Simulation summary

magnesium zinc beryllium telluride (MgZn$_{4}$Be$_{3}$Te$_{8}$) (P$\bar{4}$, No. 81) by r²SCAN -> computed lowest direct bandgap 2.47 eV
rubidium zinc antimonide (Rb$_{2}$Zn$_{5}$Sb$_{4}$) (Cmcm, No. 63) by HSE -> computed lowest direct bandgap 0.60 eV, computed fundamental gap including spin–orbit effects 0.00 eV, ρ 5.48 g/cm³, energy above the convex hull of competing phases -8 meV/atom